Calculated properties

r2SCAN gives FeAgO4 [I-4] an elastic constant C13 of 20.93 GPa, an elastic constant C33 of 25.65 GPa, an elastic constant C44 of 15.62 GPa, a largest spin moment on one atom of 1.101 μB, a Poisson's ratio (Hill average) of 0.230 and a longitudinal speed of sound in a polycrystal of 3.284 km/s.

PBEsol predicts that Lu5O9Y [No. 157] has an elastic constant C13 of 109.2 GPa, an elastic constant C33 of 196.3 GPa, an elastic constant C44 of 88.07 GPa, a Poisson's ratio (Hill average) of 0.363, a longitudinal speed of sound in a polycrystal of 4.822 km/s and a transverse speed of sound in a polycrystal of 2.239 km/s.

PBEsol gives ordered Ga0.5Al0.5P0.5Sb0.5 [No. 160] an elastic constant C13 of 33.43 GPa, an elastic constant C33 of 133.6 GPa, an elastic constant C44 of 31.92 GPa, a Poisson's ratio (Hill average) of 0.262, a Vickers hardness (empirical estimate) of 5.675 GPa and a longitudinal speed of sound in a polycrystal of 5.224 km/s.

HISS gives NbPt [No. 123] an elastic constant C13 of 159.6 GPa, an elastic constant C33 of 497.8 GPa, an elastic constant C44 of 175.0 GPa, a Poisson's ratio (Hill average) of 0.269, a longitudinal speed of sound in a polycrystal of 5.534 km/s and a transverse speed of sound in a polycrystal of 3.112 km/s.

r2SCAN predicts that Co4NiAu [P4/mmm] has an elastic constant C13 of 153.5 GPa, an elastic constant C33 of 215.5 GPa, an elastic constant C44 of 97.71 GPa, a largest spin moment on one atom of 1.994 μB, a Poisson's ratio (Hill average) of 0.321 and a longitudinal speed of sound in a polycrystal of 5.067 km/s.

PBEsol predicts that AgK2LiO2 [No. 139] has an elastic constant C13 of 7.53 GPa, an elastic constant C33 of 208.2 GPa, an elastic constant C44 of 9.52 GPa, a Poisson's ratio (Hill average) of 0.270, a longitudinal speed of sound in a polycrystal of 4.535 km/s and a transverse speed of sound in a polycrystal of 2.548 km/s.

LDA gives PtRuW2 [No. 123] an elastic constant C13 of 239.9 GPa, an elastic constant C33 of 577.7 GPa, an elastic constant C44 of 233.6 GPa, a Poisson's ratio (Hill average) of 0.271, a longitudinal speed of sound in a polycrystal of 5.643 km/s and a transverse speed of sound in a polycrystal of 3.163 km/s.

PBEsol predicts that Al2Sb4SnZn [No. 121] has an elastic constant C13 of 37.88 GPa, an elastic constant C33 of 74.17 GPa, an elastic constant C44 of 34.29 GPa, a Poisson's ratio (Hill average) of 0.275, a longitudinal speed of sound in a polycrystal of 4.144 km/s and a transverse speed of sound in a polycrystal of 2.309 km/s.